{"formula": "tetragonal Ge1 Mn2 Ni9", "sg": "P4/mmm, tetragonal", "xc": "DFT-r2SCAN", "slope of ln(magnetic moment) vs. ln(volume)": 0.61, "bulk modulus [GPa]": 194}